DFT results

- rhombohedral LuAl₂₃B₄₈ [R3̄m]: r²SCAN shear modulus 125 GPa, tensile modulus 308 GPa
- cubic OsTeSe [P2₁3]: r²SCAN magnetization M 0.0 Bohr magnetons per atom
- Mg2In12Sn10PTe23 [Imm2], (010) surface: r²SCAN surface energy γ 0.2 J m-2
- rhombohedral In₂GaAlAs₄ [R3m]: DD-r2SCANH with spin-orbit coupling DD-r2SCANH minimum direct gap minus fundamental gap 0.00 eV
- CuInPb2 [Cmcm]: r²SCAN magnetization M 0.0 Bohr magnetons per atom
- TiSnWO7 [P21/c]: r2SCAN+rVV10 ΔEf -2.5 eV per atom
- BaIr4Sn2Sb10 [C2/m]: r2SCAN+rVV10 D_calc 9.57 g cm⁻³, energy above the lowest-energy combination of other phases -52 meV atom⁻¹, E_coh 4.50 eV per atom
- monoclinic Li₆Mo₂Te₃Se₄ [C2]: r2SCAN+rVV10 calculated bandgap 0.6 eV
- Li2InGaSi2Te2Se6 [P1]: HSE06 calculated bandgap 3.0 eV
- (100)-oriented monoclinic TaSbO₅ surface [P2₁/c]: r²SCAN valence band maximum below the vacuum level 6.9 eV
- (112)-oriented tetragonal SrZn₄ surface [I4/mmm]: r²SCAN electron work function 3.3 eV
- LiZn5BeAl3As2S8 [P1]: HSE06 calculated bandgap 3.4 eV
- half-Heusler ThPtSn: r2SCAN+rVV10 bulk modulus 121 GPa
- MgCdTe2 [R32]: r2SCAN+rVV10 ΔEf -0.6 eV per atom
- triclinic SrPb₂NdGaTi₃O₁₂ [P1]: r²SCAN V/N 12 Å^3/atom
- SrCoSi [P4/nmm]: r²SCAN shear modulus 30 GPa, tensile modulus 74 GPa
- (112)-oriented tetragonal NbZnAlGe surface [I4̄m2]: PBEsol surface energy γ 1.3 J m-2
- KScSe2 [R-3m], neutral Se vacancy, Se-rich: r²SCAN E_f 4.5 eV
- rhombohedral CdIn₂Se₄ (cadmium indium selenide) [R3̄m]: the study of doping limits (r2SCAN+rVV10, against HSE06's band edges) p-type Fermi-level pinning energy above the valence-band maximum 0.81 eV, CBM energy minus n-type Fermi-level pinning energy -0.39 eV
- tetragonal PbTi₁₅O₃₂ [P4̄m2], neutral oxygen monovacancy (VO): r²SCAN total magnetic moment change ΔM upon vacancy formation 0.00 Bohr magnetons
- (112̄1)-oriented hexagonal NiPtSi surface [P6̄2m], slab: large: r²SCAN r²SCAN ΔE_ads(H) -0.67 eV, r²SCAN ΔE_ads(S) -1.66 eV, r²SCAN adsorption energy difference ΔE_H* − ΔE_S* 0.99 eV
- tetragonal OsIr [P4/mmm]: r²SCAN magnetization M 0.0 Bohr magnetons per atom
- (134̄1)-oriented rhombohedral K₃Ca₁₂Bi₄Se₃Br₉ surface [R32]: r²SCAN surface energy γ 0.3 J m-2
- tetragonal KLi₂NbS₄ [I4̄2m]: r2SCAN+rVV10, without spin-orbit coupling, averaged at 300 K, over all directions average effective mass of holes 1.87 m_0
- trigonal Ga₂Ge₂AsTe [P3̄m1]: r²SCAN V/N 26 Å^3/atom
- orthorhombic Zr₆Ge₂Si₉P [Cmcm]: r²SCAN shear modulus 88 GPa, tensile modulus 215 GPa
- orthorhombic KNaWMo₂O₁₀ [P2₁2₁2₁]: r2SCAN+U+rVV10 calculated bandgap 3.4 eV
- orthorhombic GaAlSb₂ [Pmm2]: r²SCAN magnetization M 0.0 Bohr magnetons per atom
- (110)-oriented L21 Rh₂MnSi surface: r²SCAN electron work function 4.7 eV
- HfAs2O5 [Pbcn], (111) surface: r²SCAN surface energy γ 0.4 J m-2
- orthorhombic CdAl₃SnAs₅ [C222]: r2SCAN+rVV10 D_calc 4.62 g cm⁻³, E_coh 3.52 eV per atom
- tetragonal Ta₄Pt₅Ge₅ [I4̄]: HSE06 calculated smallest valence-to-conduction band separation at the same k-point 2.02 eV, calculated fundamental gap including spin–orbit effects 1.64 eV